Calculated properties

We ran transition-state theory on optB88-vdW//r2SCAN+rVV10 (no better than guessing on published processes) on the initial uptake of HfCl4 after the inhibitor CF3COOH (100 Pa; a layer with a one-molecule gap in each cell wherever it stays) on bare Cu(111) versus amorphous SiO2 with 4.1 OH per nm² (precursor at 10 Pa) (remark: r2SCAN+rVV10 missed its lab check on sticking probabilities; first steps on ideal surfaces, not a film's selectivity; one patch of a glass that a learned potential made; the limits are for a further step that takes 1 s or no time; the slab has a lower form; this approach missed its lab check on selectivity; uptake on Cu(111) is rough) and found that its minimum log10 ratio of the uptake rate on Cu(111) to that on SiO2 at 150 °C is -2.9 and its upper bound of log_10(r_Cu(111)/r_SiO2), r = uptake rate, at 150 °C is -1.2.